Calculated properties

| Compound | Space group | System | Theory | Remark | Surface energy [J/m2] | observed |
|---|---|---|---|---|---|---|
| chalcopyrite cadmium tin arsenide(110) surface | I-42d, tetragonal | film 8.7 angstroms in thickness | WC | doubtful: it includes the strain energy of another functional's geometry | 0.5 | - |
| chalcopyrite-type zinc tin phosphide(110) surface | - | film 6.0 angstroms in thickness | MACE-MPA-0 (machine-learned potential) | - | 0.7 | - |
| gallium antimonide (GaSb) | I-4m2, tetragonal | (100) face, film 8.2 angstroms in thickness | LDA (VWN) | doubtful: it includes the strain energy of another functional's geometry | 0.6 | - |
| Pd3Ir(010) surface | P21/m, monoclinic | film 3.9 angstroms in thickness | LDA | - | 2.6 | - |
| rock-salt scandium nitride(001) surface | - | film 9.0 angstroms in thickness | PBEsol | doubtful: it includes the strain energy of another functional's geometry | 1.4 | - |
| Si3CGe2(100) surface | Imm2, orthorhombic | film 5.4 angstroms in thickness | PBEsol | - | 1.2 | - |
| β-cobalt(001) surface | - | film 3.5 angstroms in thickness | SevenNet-0 (machine-learned potential) | - | 2.2 | Co (Fm-3m): mean surface energy = 2.282 J/m² (high temperature, near melting point) |
| Ga4InP5(100) surface | Imm2, orthorhombic | film 5.9 angstroms in thickness | PET-OMAD-S (machine-learned potential) | - | 0.9 | - |
| NiAs-type chromium antimonide(11-20) surface | P63/mmc, hexagonal | film 5.9 angstroms in thickness | LDA | doubtful: it includes the strain energy of another functional's geometry | 1.5 | - |
| KCdSb | P4/nmm | (100) surface, 19.2 Å film | PBE | doubtful: it includes the strain energy of another functional's geometry | 0.3 | - |
| zinc-blende AlAs | F-43m | (110) surface, 10.1 Å film | PBE+D3(BJ) | - | 1.0 | - |
| niobium phosphide (NbP) | I41md, tetragonal | (110) face, film 5.9 angstroms in thickness | MACE-MPA-0 (machine-learned potential) | - | 1.9 | - |
| PtNiSi2 | Pmn21 | (100) surface, 5.2 Å film | PET-OMAD-S (machine-learned potential) | - | 1.8 | - |
| PtCu5 | P-3m1 | (10-10) surface, 6.8 Å film | SevenNet-l3i5 (machine-learned potential) | - | 1.6 | - |
| VTiSi4(010) surface | Amm2, orthorhombic | film 5.2 angstroms in thickness | PBEsol | doubtful: it includes the strain energy of another functional's geometry | 2.1 | - |
| CdAg2Li(110) surface | Fm-3m, cubic | film 4.7 angstroms in thickness | r²SCAN+D3(BJ) | doubtful: it includes the strain energy of another functional's geometry | 1.0 | - |
| AlGa2N3(11-20) surface | P3m1, trigonal | film 4.7 angstroms in thickness | SevenNet-0+D3(BJ) (machine-learned potential) | - | 2.2 | - |
| titanium monosilicide (TiSi) | Cmmm, orthorhombic | (100) face, film 3.6 angstroms in thickness | PET-OMAD-S (machine-learned potential) | - | 1.6 | - |
| In3Lu(111) surface | Pm-3m, cubic | film 10.4 angstroms in thickness | PET-OMAD-S (machine-learned potential) | - | 0.7 | - |
| MgBC | P-6m2 | (11-20) surface, 4.3 Å film | PET-OMAD-S (machine-learned potential) | - | 1.7 | - |
| PdNi | Pmmn | (001) surface, 16.2 Å film | EAM (force field) | - | 1.8 | - |
| ZnCdS2(11-20) surface | P3m1, trigonal | film 7.9 angstroms in thickness | PET-MAD-S 1.6 (machine-learned potential) | - | 0.4 | - |
| Ti2SiGe(010) surface | C2/m, monoclinic | film 9.1 angstroms in thickness | WC | doubtful: it includes the strain energy of another functional's geometry | 1.8 | - |
| NbTiN2(11-20) surface | P-6m2, hexagonal | film 7.3 angstroms in thickness | r²SCAN | doubtful: it includes the strain energy of another functional's geometry | 2.8 | - |